DFT results

At the transition-state theory on HSE06-D3(BJ)//r²SCAN+rVV10 level, tricarbonyl(trimethylenemethane)ruthenium adsorbed on amorphous SiO2 with 4.1×10¹⁴ OH/cm² (surface cell area 1.45 nm²) (remark: not checked against measurements; one patch of a glass that a learned potential made; the reference surface relaxed to a lower form; the slab has a lower form) shows an Arrhenius activation energy of molecular desorption at 250 °C of 0.82 eV, a base-10 logarithm of the rate constant for desorption of the intact molecule in s⁻¹ at 150 °C of 7.9, a base-10 logarithm of the rate constant for desorption of the intact molecule in s⁻¹ at 250 °C of 9.8, a base-10 logarithm of the rate constant for desorption of the intact molecule in s⁻¹ at 350 °C of 11.0 and a base-10 logarithm of the rate constant for desorption of the intact molecule in s⁻¹ at 450 °C of 11.9.

At the transition-state theory on rev-vdW-DF2//r²SCAN+rVV10 level, methoxytrimethylsilane adsorbed on amorphous Si3N4 with 4.3×10¹⁴ cm⁻² NH2 and 4.3×10¹⁴ cm⁻² NH (surface cell area 1.16 nm²) (remark: not checked against measurements; one patch of a glass that a learned potential made; the slab has a lower form) shows an Arrhenius activation energy of molecular desorption at 250 °C of 0.52 eV, a base-10 logarithm of the rate constant for desorption of the intact molecule in s⁻¹ at 150 °C of 11.2 and a base-10 logarithm of the rate constant for desorption of the intact molecule in s⁻¹ at 250 °C of 12.4.

At the transition-state theory on optB88-vdW//r²SCAN+rVV10 level, bis(ethylcyclopentadienyl)ruthenium adsorbed on a full inhibitor layer of aniline (bound by aniline + OH* → C6H6N* + H2O; 4.2 per nm²), less one molecule per cell, on amorphous HfO2 with 6.7×10¹⁴ OH/cm² (surface cell area 1.19 nm²) (remark: not checked against measurements; one patch of a glass that a learned potential made; with estimated vibrations) shows an Arrhenius activation energy of molecular desorption at 250 °C of 0.88 eV, a base-10 logarithm of the rate constant for desorption of the intact molecule in s⁻¹ at 150 °C of 7.7, a base-10 logarithm of the rate constant for desorption of the intact molecule in s⁻¹ at 250 °C of 9.8 and a base-10 logarithm of the rate constant for desorption of the intact molecule in s⁻¹ at 350 °C of 11.1.

According to transition-state theory on optB88-vdW//r²SCAN+rVV10, tricarbonyl(1,3-cyclohexadiene)ruthenium adsorbed on a full inhibitor layer of butanal (bound by butanal → C4H7O* + ½ H2; 3.8 per nm²) on clean Ru(0001) (surface cell area 1.57 nm²) (remark: not checked against measurements; with estimated vibrations) has an Arrhenius activation energy of molecular desorption at 250 °C of 0.76 eV, a base-10 logarithm of the rate constant for desorption of the intact molecule in s⁻¹ at 150 °C of 9.0, a base-10 logarithm of the rate constant for desorption of the intact molecule in s⁻¹ at 250 °C of 10.8 and a base-10 logarithm of the rate constant for desorption of the intact molecule in s⁻¹ at 350 °C of 11.9.

According to transition-state theory on rev-vdW-DF2//r²SCAN+rVV10, HfCl4 adsorbed on a full inhibitor layer of pyrrole (bound by pyrrole → C4H4N* + ½ H2; 4.7 per nm²) on bare W(110) (1.48 nm² cell) (remark: not checked against measurements; with estimated vibrations) has an Arrhenius activation energy of molecular desorption at 250 °C of 0.44 eV, a base-10 logarithm of the rate constant for desorption of the intact molecule in s⁻¹ at 150 °C of 11.2, a base-10 logarithm of the rate constant for desorption of the intact molecule in s⁻¹ at 250 °C of 12.2 and a base-10 logarithm of the rate constant for desorption of the intact molecule in s⁻¹ at 350 °C of 12.9.

At the transition-state theory on optB88-vdW//r²SCAN+rVV10 level, MoCl5 adsorbed on a full inhibitor layer of bis(dimethylamino)dimethylsilane (bound by SiMe2(NMe2)2 + H* → SiC4H12N* + C2H7N; 1.8 per nm²) on amorphous Al2O3 with 7.2×10¹⁴ OH/cm² (surface cell area 1.11 nm²) (remark: not checked against measurements; it binds more strongly between the inhibitors; one patch of a glass that a learned potential made; the slab has a lower form; with estimated vibrations) shows an Arrhenius activation energy of molecular desorption at 400 °C of 0.69 eV, a base-10 logarithm of the rate constant for desorption of the intact molecule in s⁻¹ at 250 °C of 9.9, a base-10 logarithm of the rate constant for desorption of the intact molecule in s⁻¹ at 400 °C of 11.4 and a base-10 logarithm of the rate constant for desorption of the intact molecule in s⁻¹ at 550 °C of 12.3.